Simulation summary

r2SCAN on r2SCAN+rVV10 geometries predicts that a freestanding (010)-oriented Hf₀.₅Zr₀.₅O₂ thin film 6 cation layers thick, cut from the ferroelectric orthorhombic Pca2_1 phase (P along c, Hf and Zr ordered on alternate planes, Cl substituted for 1 O per 27 Å² on each face, 2 Cl per O removed) (remark: not checked against measurements; the bare film is only metastable) has an E_sub per substitution of 2 Cl for one O on the pristine slab, using HCl and producing H₂O (negative when energetically favoured) of -1.440 eV.

r2SCAN on r2SCAN+rVV10 geometries predicts that a free-standing (101) film of 8 cation layers cut from polar orthorhombic (Pca21) ZrO2 (polar axis c, with 3 × (O replaced by NH) on each face per 37 Å² cell) (remark: not checked against measurements; includes the effect of the field from its faces' net charge; the bare film is only metastable; it may have no barrier to the lower form; only metastable) has a reaction energy ΔE per replacement of O with NH on the pristine film, consuming NH₃ and releasing H₂O (negative if favourable) of 0.980 eV.

PBEsol on r2SCAN+rVV10 geometries gives a free-standing (101) film of 6 cation layers cut from polar orthorhombic (Pca21) HfO2 (polar axis c, with 1 × (F⁻ added on the positive face and O replaced by F on the negative face) per 36 Å² cell) (remark: not checked against measurements; the bare film is only metastable) a ΔE_rxn per surface charge pair for bare slab + HF → modified slab + H₂O of -4.085 eV.